* orthorhombic SbScTeZr (Pmma): r2SCAN+rVV10 shear modulus μ 42 GPa, Young's modulus (Y) 108 GPa
* cubic BiMgRh (F-43m): r2SCAN+rVV10 shear modulus μ 32 GPa, Young's modulus (Y) 85 GPa
* orthorhombic As₂GeLi₂ (Fdd2): r2SCAN+rVV10 shear modulus μ 25 GPa, Young's modulus (Y) 62 GPa
* Y11Fe12C18 (Pmm2): r²SCAN shear modulus μ 86 GPa, Young's modulus (Y) 217 GPa
* orthorhombic B₆CaCoFe (Imm2): r²SCAN shear modulus μ 155 GPa, Young's modulus (Y) 373 GPa
* CaCuPt2O6 (Cmmm): r2SCAN+U shear modulus μ 61 GPa, Young's modulus (Y) 166 GPa
* tetragonal yttrium oxyfluoride: r²SCAN shear modulus μ 57 GPa, Young's modulus (Y) 150 GPa
* cubic BaGePt (P2₁3): r²SCAN shear modulus μ 25 GPa, Young's modulus (Y) 67 GPa
* rhombohedral TeS₂ (tellurium disulfide) (R-3m): r2SCAN+D4 shear modulus μ 17 GPa, Young's modulus (Y) 42 GPa
* trigonal Ca₉O₂Sn₃ (P-3m1): r²SCAN shear modulus μ 43 GPa, Young's modulus (Y) 100 GPa
* hexagonal B₂OsRu (P-6m2): r²SCAN shear modulus μ 215 GPa, Young's modulus (Y) 535 GPa
* monoclinic BiCa₄LaO₁₂Ta₂ (P2₁): r²SCAN shear modulus μ 65 GPa